crystal  symmetry  theory  V/N [A^3/atom]
tetragonal AgZr₂Au₃  P4/mmm  GGA-PBEsol  18.4